Computed values

With HSE06, we obtain for ScSbO4 [Cmmm] a formation energy per atom of -2.41 eV/atom.